amorphous SiO2 with a methylated surface, used as a model of SiOCH, having 2.8 Si-CH3 and 1.4 OH per square nanometer, 1-hexene adsorbed, simulation cell cross-section 1.45 nm²
functional: transition-state theory on ωB97M-V//r2SCAN+rVV10
remark: not checked against measurements; one patch of a glass that a learned potential made; the slab may have a lower form
Arrhenius activation energy of molecular desorption at 250 °C: 0.59 eV
log10 of the molecular desorption rate constant in s⁻¹ at 150 °C: 10.0
log10 of the molecular desorption rate constant in s⁻¹ at 250 °C: 11.4
log10 of the molecular desorption rate constant in s⁻¹ at 350 °C: 12.3
log10 of the molecular desorption rate constant in s⁻¹ at 450 °C: 12.9